DFT results

Task: estimate the ωB97X-D3(BJ) result for gaseous InBr3(thf) (name: tribromo(tetrahydrofuran)indium).
Answer: shortest centre–ligand In–Br bond distance 2.442 Å, maximum In–Br distance (central atom to ligand) 2.460 Å, In–O distance 2.218 Å, min ∠Br-In-Br 117 deg, largest angle subtended at In by two Br atoms 121 deg and θ_min(Br–In–O) 95 deg

Q: What does ωB97X-D3(BJ) give for gaseous InBr3(CO)⁺ (doublet, cation of: tribromo(carbonyl)indium)?
A: The shortest centre–ligand In–Br bond distance is 2.366 Å, the maximum In–Br distance (central atom to ligand) is 2.506 Å, the In–C distance is 2.464 Å, the min ∠Br-In-Br is 72 deg, the largest angle subtended at In by two Br atoms is 138 deg and the θ_min(Br–In–C) is 98 deg.

Q: What does ωB97X-D3(BJ) give for gaseous InBr3(thf)⁺ (doublet, cation of: tribromo(tetrahydrofuran)indium)?
A: The shortest centre–ligand In–Br bond distance is 2.381 Å, the maximum In–Br distance (central atom to ligand) is 2.523 Å, the In–O distance is 2.118 Å, the min ∠Br-In-Br is 71 deg, the largest angle subtended at In by two Br atoms is 133 deg and the θ_min(Br–In–O) is 102 deg.

Q: What does PBE0-D3(BJ) give for gaseous [InBr3]2?
A: The shortest In-Br bond length (center to ligand) is 2.438 Å, the maximum In-Br distance between the central atom and its ligands is 2.648 Å, the intrinsic atomic orbital charge on the central In is 0.73 e, the q_Bader(In), central atom is 1.45 e and the M···M distance (M = central atom) is 3.713 Å.

Task: estimate the ωB97X-D3(BJ) result for gaseous InBr3(C2H4)⁺ (doublet, cation of: tribromo(ethylene)indium).
Answer: shortest centre–ligand In–Br bond distance 2.381 Å, maximum In–Br distance (central atom to ligand) 2.522 Å, shortest centre–ligand In–C bond distance 2.558 Å, maximum In–C distance (central atom to ligand) 2.570 Å, min ∠Br-In-Br 71 deg and largest angle subtended at In by two Br atoms 132 deg